rVV10 run on IrPd3 (P-3m1), (10-10) surface, 4.7 Å thick layer finished: theoretical energy gap = 0.00 eV
r2SCAN run on CaCuP (P63/mmc), point defect Ge_{P}, substituted fraction x = 1/8 finished: unit cell dimension a = 4.018 Å, unit-cell edge length c = 8.008 Å, average distance from the dopant site to its 3 nearest neighbors = 2.373 Å, volume change per atom = 1.529 %
r2SCAN+rVV10 run on HSnPO3 (Cc), two-dimensional crystal, 1L finished: formation energy = -1.65 eV atom⁻¹
r2SCAN run on TaNbCN (P3m1), point defect O_{i}^{0}, 36-site supercell finished: max. displacement of host atoms = 0.152 Å